First-principles data

Task: estimate the r2SCAN+rVV10 result for La4PtSe2S (space group No. 10).
Answer: field gradient Vzz (S) 0.95 ×10²¹ V/m², field gradient's asymmetry (S) 0.35, quadrupole coupling size (S) 1.59 MHz and highest NQR line (S) 0.810 MHz

Q: What does r²SCAN give for the Ca-Cu-Zn compound Ca3CuZn (space group No. 12)?
A: The field gradient Vzz (Cu) is 2.74 ×10²¹ V/m², the field gradient's asymmetry (Cu) is 0.48, the quadrupole coupling size (Cu) is 14.6 MHz, the highest NQR line (Cu) is 7.55 MHz, the field gradient Vzz (Zn) is -1.44 ×10²¹ V/m² and the field gradient's asymmetry (Zn) is 0.53.